{"compound": "SiCl4/F-covered AlN(0001), 3 F per 4 top Al", "system": "non-dissociative adsorption, θ = 1.00 nm⁻²", "method": "rev-vdW-DF2//r2SCAN+rVV10", "remark": "not checked against measurements; the slab has an unscreened polarization field; at best metastable, as a reacted form is lower in r2SCAN+rVV10; a bond of the surface opens", "adsorbate binding energy Eb (more negative = stronger binding) [eV]": -1.03}
{"compound": "InGaZnO4 quenched into the amorphous state at 270 K ps⁻¹", "system": "O atom (bonded to 1 Ga and 2 Zn; 2.70 Å from the defect) at an O vacancy (charge +2; the missing O was bonded to 1 In, 1 Ga and 1 Zn; nearest metals Zn at 2.0 Å, In at 2.3 Å, Ga at 2.5 Å, Zn at 3.1 Å and In at 3.3 Å)", "method": "r2SCAN", "remark": "such values missed their lab check; a learned potential made the glass", "C_Q(¹⁷O) [MHz]": 5.69, "ηQ": 0.51}
{"compound": "the reaction MoO2F2* + BH2* → MoO2F* + BH2F* on Mo(110)", "method": "r2SCAN+rVV10//rev-vdW-DF2", "remark": "this method puts whole depositions too far uphill", "ΔE_rxn (species adsorbed separately) [eV]": 0.05}
{"compound": "β-ZrF4(100)", "system": "reaction Zr* + 4 F* + 2 HNMe2(g) → Zr vacancy + ZrF2(NMe2)2(g) + 2 HF(g) at a top Zr atom (originally bonded to 6 F), 1.54 nm² cell", "method": "RPBE//r2SCAN+rVV10", "remark": "r2SCAN+rVV10 missed its lab check on which materials etch", "energy change of the overall reaction per etched atom [eV]": 3.13}
{"compound": "HCO adsorbed on Ir(111) precovered with 13.6 F per nm²", "system": "1.03 nm² cell", "method": "optB88-vdW//rev-vdW-DF2", "remark": "the same calculation in rev-vdW-DF2 missed its lab check on clean surfaces", "ΔE_form with CH4, H2O and H2 gases as the energy reference [eV]": 0.68, "shift in adsorption energy vs. the clean surface (positive if weaker) [eV]": -0.41}
{"compound": "amorphous In-Ga oxide (In:Ga = 1:5)", "system": "O atom (bonded to 3 Ga; 2.91 Å from the defect) at an O vacancy (charge +2; the missing O was bonded to 3 Ga; nearest metals Ga at 2.1 Å, Ga at 2.6 Å, Ga at 2.7 Å, Ga at 3.1 Å and Ga at 3.4 Å)", "method": "LAK on r2SCAN geometries", "remark": "such values missed their lab check; a learned potential made the glass; includes a lasting rearrangement of the glass", "C_Q(¹⁷O) [MHz]": 6.44}
{"compound": "gas-phase ion-pair formation e⁻ + AlCl2(NHMe) → AlCl2⁻ + NHMe⁺ (rearranged) + e⁻", "method": "B2GP-PLYP-D3(BJ)//ωB97X-D3(BJ)", "remark": "not checked against measurements", "thermochemical threshold at 0 K [eV]": 7.96}
{"compound": "Ru", "space_group": "P6_3/mmc, No. 194", "system": "compressed along the [0001] axis, cell otherwise free to relax", "method": "r2SCAN", "remark": "not checked against measurements", "ideal strength in compression (first peak of true stress vs. strain) [GPa]": 72.6, "compressive engineering strain at peak stress [%]": 14, "theoretical strength as a fraction of the modulus of elasticity E": 0.123}
{"compound": "amorphous HfO2 with 6.7 OH per 100 Å² of surface", "system": "reaction Hf(NEtMe)4 → HfC12H32N4(H)* (in which the surface's O-H bond parts, with what it took from the surface in brackets; Hf(NEtMe)4 = tetrakis(ethylmethylamido)hafnium) at a full inhibitor layer of butanethiol (bound by BuSH + OH* → C4H9S* + H2O; 3.3 per nm²), less one molecule per cell,, 1.19 nm² periodic slab model", "method": "HSE06-D3(BJ)//r2SCAN+rVV10", "remark": "not checked against measurements; one patch of a glass that a learned potential made", "energy change of reaction from isolated reactants to adsorbed products [eV]": -1.70}
{"compound": "the gas-phase ion-pair formation e⁻ + BHEt2 → BHEt⁺ + C2H5⁻ + e⁻", "method": "PBE0-D3(BJ)//ωB97X-D3(BJ)", "remark": "not checked against measurements", "thermochemical threshold at 0 K [eV]": 11.47}
{"compound": "Si2ON2", "space_group": "Cmc21", "system": "interstitial Cu", "method": "r2SCAN with HSE06 band edges", "remark": "a lower state may be missing; the carriers may be the host's own; a further charge may be stable", "lowest charge state that is stable [e]": -1}
{"compound": "amorphous SiO2 on amorphous InGaZnO4 (model 2)", "system": "O atom (bonded to 2 Ga at 1.86 to 1.96 Å and 1 Zn at 1.93 Å; 3.1 Å from the defect's centre; 3.4 Å into the amorphous InGaZnO4 from the interface) at an O vacancy with added 2 F (charge 0; 2.9 Å into the amorphous InGaZnO4 from the interface) in a stack", "method": "r2SCAN ΔSCF on HSE06 geometries", "remark": "atoms' shifts narrowly missed their lab check; one small model of the interface; includes a wider rearrangement of the stack", "O 1s binding energy shift with respect to the same atom without the defect [eV]": -0.68}
{"compound": "H-substituted β-Ga2O3 (C2/m, H on O sites, H/(H+O) = 2.78 at.%, 1.6×10²¹ cm⁻³)", "system": "neutral dopants periodically arranged on Cs sites adjoining 3 Ga (including 1 tetrahedral), undoped lattice constants from r2SCAN, SOC omitted", "method": "TASK on r2SCAN geometries", "remark": "the same calculation in HSE06 missed its lab check; another form is close in energy, and other methods may prefer it", "calculated bandgap shift upon doping, measured between the host-like band edges [eV]": 0.156}
{"compound": "first transition state in the aqueous oxidation of the Si-Si bond of Si(OSiH3)2(SiH3)-SiH3 (a cluster model of silicon under its native oxide) by peracetic acid", "system": "3 further explicit waters, etchant at 1 mol/L, multistep oxidation; at this point: Si-O forms and 3 H transfers", "method": "B3LYP-D4/C-PCM", "length of the Si–Si bond to the leaving group [Å]": 2.353, "absolute value of the imaginary frequency [cm-1]": 546, "forming Si–O bond distance [Å]": 2.019, "angle between the incoming and leaving groups at the reaction center [deg]": 85}
{"compound": "adlayer of atomic Ti on Si/Ti-terminated C54-TiSi2(131) (axes a < b < c)", "system": "periodic surface cell of 1.11 square nanometres", "method": "optB88-vdW//rev-vdW-DF2", "remark": "not checked against measurements; the surface itself rearranges; lies above a mixture of thinner and denser layers in rev-vdW-DF2", "E_form per adsorbate (mean, 3.6 nm⁻², μ_Ti = bulk Ti) [eV]": 0.37}
{"compound": "AB-type thermal ALD of Rh on Rh(111) (A = [RhCl(PF3)2]2, B = H2O2)", "system": "doses: 10 Pa for 2 s then 100 Pa for 10 s, with 5 s purges", "method": "a mean-field microkinetic model on r2SCAN+rVV10//rev-vdW-DF2 (worse than guessing on published processes)", "remark": "this model missed its lab check; the slab's lower magnetic state isn't used; self-limited growth; growth may be false, as it's under a layer whose volatility is assumed", "net Rh atom uptake per ALD cycle at 200 °C [atoms/nm²]": 2.1}
{"compound": "C", "space_group": "Fd-3m", "system": "As on C's site next to a vacancy of C, in its lowest form at each charge", "method": "r2SCAN", "lowest eigenvalue of the elastic dipole tensor in charge state -1, with the Fermi level at the VBM (positive for lattice expansion) [eV]": -19.8, "second-largest principal value of the elastic dipole tensor Pij at q = -1 with the Fermi level at the valence band edge (positive sign for expansion) [eV]": 31.5, "largest principal elastic dipole component, q = -1, Fermi level referenced to and set at the VBM (positive sign for lattice dilation) [eV]": 31.5}
{"compound": "InP", "space_group": "F-43m, No. 216", "system": "tensile axis [111], superimposed isotropic tension held at 2 GPa, remaining stresses relaxed, with the hydrostatically expanded crystal as the stress and strain reference", "method": "r2SCAN", "true stress at 1% tensile strain [GPa]": 1.06, "true stress at 2.5% tensile strain [GPa]": 2.61, "true stress at 5% tensile strain [GPa]": 5.03, "true stress at 7.5% tensile strain [GPa]": 7.15, "true stress at 10% tensile strain [GPa]": 8.83, "true stress at 12.5% tensile strain [GPa]": 9.90}
{"compound": "wurtzite ZnO", "space_group": "P6_3mc, No. 186", "system": "missing oxygen atom, spin-polarized, total moment 1 μB at charge state +1 and 0 μB at charge state 0", "method": "r2SCAN", "remark": "one charge is never the lowest (negative U); from an extrapolated curve; such values missed their lab check", "structural relaxation energy of the q = +1 state from the atomic positions of the q = 0 state [eV]": 0.83, "S (q = +1, from the q = 0 geometry)": 54}
{"compound": "1T-ZrS2 monolayer, free-standing, with one top-side S point vacancy and one Sc atom", "method": "HSE06+rVV10 on r2SCAN+rVV10 geometries", "remark": "not checked against measurements; may not be converged; a trap on the path costs more to leave", "Eb(top→bottom) through the sheet, referenced to the landing site [eV]": 1.34, "penetration barrier from below, relative to the landing site [eV]": 1.29}
{"compound": "amorphous In-Ga-Zn oxide (In:Ga:Zn = 1:3:6)", "system": "In atom (neighbours O at 2.07, 2.12, 2.15, 2.30 and 2.34 Å; H at 2.05 Å; nearest metal Zn at 3.04 Å; 2.05 Å from the defect) at an O vacancy holding one H (charge 0; as H on metal; the missing O was bonded to 1 In, 1 Ga and 2 Zn; nearest metals Zn at 1.7 Å, Zn at 1.9 Å, Ga at 2.2 Å, In at 2.3 Å and Zn at 2.8 Å)", "method": "r2SCAN", "remark": "not checked against measurements; a learned potential made the glass; it may ionize in a larger cell; this method's Ga and In couplings were 30 to 70% too small in two measured radicals; the isotropic part lacks core polarization; this form is never the stable one in HSE06", "Fermi contact term for ¹¹⁵In [MHz]": 155, "¹¹⁵In A-tensor principal value (smallest by absolute value) [MHz]": 145, "principal hyperfine parameter Aii of ¹¹⁵In (second largest in magnitude) [MHz]": 147, "¹¹⁵In A-tensor principal value (largest by absolute value) [MHz]": 172}
{"compound": "Dy2O3", "space_group": "Ia-3, No. 206", "system": "aluminum interstitial", "method": "HSE06", "remark": "a lower state may be missing; this method missed its lab check on levels", "PL FWHM (300 K, hole capture, initial charge +2) [eV]": 0.62}
{"compound": "vacancy-compensated Sr-doped Pca2₁ ZrO2, Sr on 3.12% of cation sites and vacancies on 1.56% of O sites", "system": "biaxially strained (+3%) (001) film, single Zr31SrO63 SQS, coherent polarization reversal by exchange of the polar and nonpolar spacer layers", "method": "HSE06 on r2SCAN+rVV10 geometries", "remark": "not checked against measurements; the path passes a structure below both polar states; may be too low, as this method's own top may lie elsewhere", "energy barrier to polarisation reversal, ΔEb [meV per formula unit]": 2.1}
{"compound": "Fd-3m Ge_(1−x)Si_x with x = 1.56% (6.8×10²⁰ substitutional Si atoms per cm³)", "system": "periodic dopants in the neutral charge state, undoped r2SCAN lattice vectors, spin-orbit effects omitted, bottom of the conduction band taken at L", "method": "r2SCAN", "remark": "not checked against measurements", "energy shift of the top of the valence band on doping, with the cores of the host atoms lined up [eV]": -0.010, "Bloch spectral weight of the VB edge [%]": 100, "percentage contribution of silicon to the valence band maximum (VBM) [%]": 0.9, "ΔEC on doping (host-core aligned) [eV]": 0.003, "fraction of spectral weight preserved at the conduction band edge [%]": 100, "atom-projected weight of Si at the conduction band edge EC [%]": 1.5}
{"compound": "NiAl(110) (clean surface)", "system": "surface Al atom (bonded to 6 Ni and 4 Al, and to O of the adsorbate; 0.1 Å above the adsorbate-free surface's top heavy atom; one of 2 alike) beside adsorbed atomic O, surface coverage 1.08 nm⁻²", "method": "PBEsol ΔSCF on r2SCAN+rVV10 geometries", "remark": "its lab check passed, but had no case like this", "ΔBE(Al 2p3/2) vs. the substrate peak [eV]": 0.31}
{"compound": "the aqueous cleavage of the In-O bond of In(OH)2(H2O)-OSn(OH)3 (a cluster model of an oxide of In, Ga, Zn or Sn, such as IGZO or ITO) by HF", "system": "3 further explicit waters, etchant at 1 mol/L, a path on which the metal first binds the new group", "method": "ωB97M-V/SMD//B3LYP-D4", "remark": "this method missed its lab check; the metal has fewer neighbors than in many solids, so may react far more easily than its film; the metal may hold too few waters; ωB97M-V's barriers on metals are below measured ones; forms with a further bridge, which can be much lower, were left out", "gas-phase electronic component of the free-energy barrier at 25 °C [kJ mol⁻¹]": 9.3, "ΔΔG‡_solv (continuum model, 25 °C) [kJ mol⁻¹]": 29.7, "ZPE part of the Gibbs barrier (25 °C) [kJ mol⁻¹]": 4.2, "thermal enthalpy component of the free energy barrier at 25 °C [kJ mol⁻¹]": -5.8, "−TΔ‡S (25 °C) [kJ mol⁻¹]": 12.1}
{"compound": "electron-induced dipolar dissociation of gaseous CCl2Br into Br⁻ and CCl2⁺", "method": "ωB97M-V//ωB97X-D3(BJ)", "remark": "not checked against measurements", "thermochemical threshold at 0 K [eV]": 8.05}
{"compound": "cyclopentadiene adsorbed on Co/Si-terminated CoSi2(110)", "method": "r2SCAN+rVV10//rev-vdW-DF2", "remark": "the same calculation in rev-vdW-DF2 missed its lab check", "adsorption energy ΔE_ads (exothermic negative) [eV]": -1.90, "formation energy (reference species: CH4(g), H2(g)) [eV]": 4.86}
{"compound": "B2 PdAl", "space_group": "Pm-3m, No. 221", "system": "crystal structure from r2SCAN", "method": "HSE06", "average Fermi velocity [×10⁵ m/s]": 13.1}
{"compound": "O-Ru(PhEt)(Et-chd·H)* on a-Al2O3 (7.2 OH per nm²), formed by reaction of Ru(PhEt)(Et-chd) with O-H*", "system": "reaction Ru(PhEt)(Et-chd·H)* + H2 → RuH(PhEt)(Et-chd·H)* + H* (with that H on an atom that held the fragment), 1.11 nm² periodic slab model", "method": "r2SCAN+rVV10", "remark": "a product has no bond to the surface, and might desorb; one patch of a glass that a learned potential made; other bonds change too; the reference surface relaxed to a lower form; the slab has a lower form; the surface rearranged as it relaxed", "d_H-O (new bond, product state) [Å]": 0.98, "d_Ru-H (new bond, product state) [Å]": 1.60}
{"compound": "tetragonal BaTiO3", "system": "aluminum interstitial, Δμi = 0 for all elements, relative to the elemental phases", "method": "HSE06", "remark": "the perfect host is probably unstable at 0 K; a lower state may be missing; not checked against measurements", "ΔHf (EF = E_VBM + Eg/2) [eV]": -2.07, "most stable charge state with the Fermi level at midgap [e]": 3, "formation energy E_f of the defect with charge +3 for a Fermi level at the top of the valence band [eV]": -7.12}
{"compound": "amorphous phase of In-Ga-Zn-O with 4:1:1 cation stoichiometry", "system": "O atom (neighbours Ga at 1.82 Å (which has 4 O), In at 2.06 Å (4 O), In at 2.08 Å (6 O)), quenched structure 2, no defects, broadening of 1 eV, energy axis shifted so the ZnO peak matches experiment", "method": "LAK with a full core hole on r2SCAN geometries", "remark": "not checked against measurements; a learned potential made the glass", "cross section at the 1st of 3 maxima in the O K-edge NEXAFS spectrum [Mb]": 0.93, "σ_abs at O K-edge peak 2 of 3 [Mb]": 1.00, "O K-edge NEXAFS cross section at the 3rd of 3 maxima [Mb]": 0.43}